Simulation summary

The ligand transfer F* + B(CH3)3 → CH3* + BF(CH3)2, which hands CH3 to a top Al atom (originally bonded to 2 O and 2 F) on fluorinated α-Al₂O₃(0001), θ(F) = 10.2 nm⁻² (lateral cell area of 1.37 nm²) was studied in transition-state theory on ωB97M-V//r²SCAN+rVV10 (remark: r2SCAN+rVV10 missed its lab check on barriers; the products lie above the transition state; the starting site has a lower form), where its log10 of the reaction rate per free site (s⁻¹) from the gas at 1 Torr and 150 °C equals -0.7, its log10 of the reaction rate per free site (s⁻¹) from the gas at 1 Torr and 250 °C equals -0.5, its log10 of the reaction rate per free site (s⁻¹) from the gas at 1 Torr and 350 °C equals -0.4, its log10 of the rate coefficient in s⁻¹ for crossing the activation barrier from the adsorbed state, 150 °C equals 7.1, its log10 of the rate coefficient in s⁻¹ for crossing the activation barrier from the adsorbed state, 250 °C equals 8.0 and its log10 of the rate coefficient in s⁻¹ for crossing the activation barrier from the adsorbed state, 350 °C equals 8.6.
an O vacancy near the interface of amorphous SiO₂ on monolayer MoS₂ (d = 3.5 Å from interface 2 into a-SiO₂, local coordination 2 × Si) was studied in TASK (remark: one site in one model; includes a wider rearrangement of the stack; not converged with the cell's size; the same calculation in HSE06 missed its lab check), where its E(+2/0) − Ev, 1L-MoS₂ equals 0.21 eV.
Within transition-state theory on HSE06-D3(BJ)//r²SCAN+rVV10 with a CCSD(T) cluster correction, the etch step (*O)SiF3 + CH3F(g) → *OCH3 + SiF4(g) (CH3F breaking the last Si-O back bond; once the site has reacted with 2 HF) on amorphous SiO₂ surface with 4.1 fluorine atoms per square nanometer (initial d(Si-F) = 1.56, 1.57, 1.57 Å and d(Si-O) = 1.60 Å at the reacting Si, 1.60 Å bond broken, cell area 1.45 nm²) (remark: r2SCAN+rVV10 missed its lab check on barriers; one patch of a glass that a learned potential made; one site of one small amorphous model; the surface is metastable, as it has a lower form) is found to have a log10 of the reaction rate per free site in s⁻¹ from the gas phase at 1 Torr and 25 °C of -46.1, a log10 of the reaction rate per free site in s⁻¹ from the gas phase at 1 Torr and 250 °C of -26.0, a log10 of the reaction rate per free site in s⁻¹ from the gas phase at 1 Torr and 600 °C of -15.0, a log₁₀[k(25 °C)/s⁻¹] for reaction from the adsorbed complex of -41.4, a log₁₀[k(250 °C)/s⁻¹] for reaction from the adsorbed complex of -19.3 and a log₁₀[k(600 °C)/s⁻¹] for reaction from the adsorbed complex of -7.5.
Within rev-vdW-DF2, the elementary step Pt(CH₂CHCH₂)(CH₂CHCH)* → Pt(CH₂CHCH₂)* + CH₂CHCH* on Si-terminated PtSi(011) (b < a < c setting) (remark: the barrier may be far too high, as the path may not begin at the reactant's lowest pose) is found to have an absolute value of the transition-state imaginary frequency, frozen slab of 37 1/cm and a zero-point energy correction to the forward activation energy of -0.02 eV.
Within RPBE//r²SCAN+rVV10, the removal of one surface atom as SiF2(g) on initially bare Si(111), with adatoms and rest atoms (2×2), after adsorbing 3.9 F per nm² (1.53 nm² cell) (remark: not checked against measurements; an upper bound) is found to have an energy cost of removal at the easiest site found, with any ligands abstracted from the surface of 3.12 eV.
A C atom (in C8H13Pt; bonded to H, 2 C and Pt; one of 2 alike) of reacted Pt(MeCp)Me3 (split into C8H13Pt (on Ga and N) and CH3 (on Ga)) on GaN(10-10) (clean surface) (adsorbed at an areal density of 1.01/nm²) was studied in r²SCAN ΔSCF on r²SCAN+rVV10 geometries (remark: its lab check passed, but had no case like this; other products may be lower), where its C 1s core-level binding energy (CLBE, from the surface's pre-adsorption vacuum level, aligned to one measured peak) equals 289.71 eV.
Within DFT-r2SCAN, AlAs:Zn (F-43m, N_Zn = 6.8×10²⁰ cm⁻³, 3.12% of Al sites) (periodically repeated neutral dopants, lattice constants fixed at the undoped r2SCAN values, no SOC) (remark: the same calculation in HSE06 missed its lab check) is found to have a calculated band gap change of the undoped host at the same hole concentration in a jellium background of 0.025 eV, an optical effective mass of the undoped host with the same number of holes in a jellium background of 0.554 m_e and an unscreened plasma frequency ħω_p (undoped host, same hole density, compensating jellium) of 1.30 eV.
Within rev-vdW-DF2, the band of the wag of CH2 bonded to two Mo and N (mixed with the rock of CH3 bonded to N; one mode per cell) at the reacting site after the step NMe2* → MeN=CH2* + H* (earlier: NMe2 is adsorbed alone) on clean Mo(110) surface (lateral cell size 1.1 nm²) (remark: not checked against measurements; the product may have lower forms) is found to have an IR intensity per cell with the field normal to the surface of 0.0 km/mol.
Within RPBE+D4, manganese at the coincidence interface joining Ir(111) to a graphene bilayer (1 solute atom/0.83 nm², supercell matching 13:16 surface cells, rotation θ = 13.9°, ε(graphene) = -0.5%, -0.5%) (remark: the same calculation in r2SCAN missed its lab check; an idealized interface, with no sites tried inside the graphene; its dispersion energy is unsure; its electronic state is unsure) is found to have a Rice-Wang strengthening energy per solute atom (positive = strengthening, negative = embrittling), solute remaining on the Ir surface of 0.00 eV.
Vacancy-mediated Sc diffusion in tetragonal Ti₂N (space group P4₂/mnm) (replacing titanium, with a titanium-site vacancy as its partner) was studied in RPBE on r²SCAN geometries (remark: not checked against measurements), where its binding energy of the solute–vacancy pair (positive values mean binding) equals 0.08 eV.
Within DFT-PBEsol, the Si vacancy on Si-terminated C11b MoSi2(112) (top atoms shifted to the lowest form found in the cut's own cell) (remark: not checked against measurements; may depend on the cell's size; this form of the face wouldn't be stable in equilibrium; may not be converged with the cell's size) is found to have an effective formation energy, measured from the perfectly stoichiometric bulk crystal at 300 °C of 0.86 eV.
Within r²SCAN ΔSCF, a B–Sb defect pair (B_Ge–Sb_Si) in zinc-blende SiGe (an ordered alloy, charge 0, atom: Ge with 3 Si at 2.39 to 2.40 Å and 1 Sb at 2.64 Å, 2.6 Å from the defect) (remark: such values missed their lab check; one k-point can split like atoms by about 0.3 eV) is found to have a Ge 2p binding energy shift with respect to the pristine bulk of 0.22 eV, an initial-state contribution to the Ge 2p core-level shift relative to the perfect crystal of 0.26 eV and a core-hole screening component of the germanium 2p XPS chemical shift vs. the defect-free crystal of -0.04 eV.
Within r²SCAN ΔSCF on r²SCAN+rVV10 geometries, a C atom (bonded to 3 H and N; one of 8 alike) of intact adsorbed Hf(NMe2)4 on clean C54 TiSi₂(001) surface (adsorbed at an areal density of 0.64/nm²) (remark: not checked against measurements; the thin slab distorts; the surface is metastable, as it has a lower form) is found to have a core-level C 1s binding-energy shift (relative to C bonded to 3 H and N in gaseous Hf(NMe2)4, a mean over 8 such atoms, after adding the adsorbate-free surface's work function) of -1.58 eV, an initial-state part of the C 1s shift (relative to C bonded to 3 H and N in gaseous Hf(NMe2)4, a mean over 8 such atoms, after adding the adsorbate-free surface's work function) of 0.53 eV and a final-state (screening) part of the C 1s shift (relative to C bonded to 3 H and N in gaseous Hf(NMe2)4, a mean over 8 such atoms, after adding the adsorbate-free surface's work function) of -2.11 eV.
Within HSE06 on r²SCAN geometries, an O atom (bonded to 1 Ga and 3 Zn; to 1 Ga and 2 Zn without the defect; 2.52 Å from the defect) at interstitial H (charge -1; as H on metal; nearest metals Zn at 1.7 Å, Zn at 1.7 Å, Ga at 2.6 Å, Ga at 3.0 Å and Zn at 3.4 Å) in amorphous Ga-Zn mixed oxide with a molar Ga-to-Zn ratio of 1:1 (remark: such values missed their lab check; a learned potential made the glass; the structure isn't a minimum in HSE06; usually not the lowest form at this charge) is found to have a ¹⁷O NMR quadrupolar coupling parameter C_Q of 2.53 MHz.
A Cd–Cd defect pair (Cd_Ga–Cd_Ga) in cubic GaP (charge -1, spin 1/2, about C2v symmetry, nucleus: Ga with 4 P at 2.33 to 2.37 Å, 4.48 Å from the atom with the most spin, mean of 4 alike) was studied in PBEsol on HSE06 geometries, where its Voronoi spin population of the atom equals 0.001 electrons.
A Zr atom (bonded to 1 H at 2.03 Å and 6 O at 2.07 to 2.50 Å; bonded to the added H; 1.4 Å into the orthorhombic Hf0.5Zr0.5O2 from the interface) at an O vacancy with added 2 H (charge +2; 0.7 Å into the amorphous SiO2 from the interface) in a stack of o-Hf₀.₅Zr₀.₅O₂(100) on a-SiO₂ was studied in PBEsol ΔSCF on HSE06 geometries (remark: atoms' shifts narrowly missed their lab check; one small model of the interface; the alloy is an ordered stand-in; includes a wider rearrangement of the stack), where its Zr 3d binding energy shift with respect to the same atom without the defect equals 0.41 eV, its initial-state Zr 3d binding energy shift relative to the same atom in the defect-free structure equals 0.54 eV and its contribution of final-state screening to the zirconium 3d XPS shift compared with the same atom without the defect equals -0.13 eV.